Simulation summary

Q: What does RPBE on rescaled r²SCAN geometries give for cleavage through a sheet of S on N sites in the (100) plane of TiN in Fm-3m (2.79 S per nm² or 1 per 4 primitive cells of the plane, neutral cell, cut between atomic planes 2.12 Å apart, with Ti and N outermost on both sides) (remark: not checked against measurements)?
A: The rigid ΔW_sep per S atom (doped minus pure crystal) is -1.17 eV, the critical stress σc for rigid cleavage, estimated at the r²SCAN peak-stress opening is 22.4 GPa and the relative shift of the maximum traction from the pure-crystal value, estimated at the opening of maximum traction in r2SCAN is -16.7 %.